First-principles data

| Formula | System | Method | Remark | Result |
|---|---|---|---|---|
| the aqueous oxidation of the Ge-Si bond of Ge(SiH3)3-SiH3 (a cluster model of SiGe) by H2O2 with F⁻ | 3 further explicit waters, etchant at 1 mol/L, its parts already together, a third alternative to the lowest path found, multistep oxidation | r2SCAN-D4/SMD//B3LYP-D4 | this method missed its lab check; ωB97M-V's barriers for Ge and SiGe are far above those from measured etch rates | Gibbs energy barrier at 25 °C (largest rise from the reactants or any minimum reached first) 63.8 kJ/mol |
| reaction in water of the OH⁻ anion with the silicon nitride model compound Si(OH)3-NHSiH3 to break the Si–N bond | 1 further explicit water, etchant at 1 mol/L, associative path | r2SCAN-D4/SMD//B3LYP-D4 | this method missed its lab check; with so few waters the barrier may be far off; ωB97M-V's Si-N barriers are far below those from measured etch rates | Gibbs energy barrier at 25 °C (largest rise from the reactants or any minimum reached first) 51.4 kJ/mol; log10 of the Eyring rate per bond in s⁻¹ (25 °C, 1 mol/L of etchant) 3.8 |
| acid-assisted (H3O⁺) Si–N bond breaking by H2O at SiF2-NH in the Si3N4 model ring SiF2NH(SiH2NH) in aqueous medium | 3 further explicit waters, etchant at 1 mol/L, an alternative to the lowest path found, associative path | r2SCAN-D4/SMD//B3LYP-D4 | this method missed its lab check; the vibrations don't confirm a saddle; ωB97M-V's Si-N barriers are far below those from measured etch rates | Gibbs energy barrier at 25 °C (largest rise from the reactants or any minimum reached first) 40.1 kJ/mol |
| hydrolysis of the Si–F bond in Si(SiH3)3–F (a cluster model of halogen-etched silicon) in aqueous solution | 1 further explicit water, in pure water, an alternative to the lowest path found, associative path | ωB97M-V/C-PCM//B3LYP-D4 | this method missed its lab check | Gibbs energy barrier at 25 °C (largest rise from the reactants or any minimum reached first) 115.3 kJ/mol |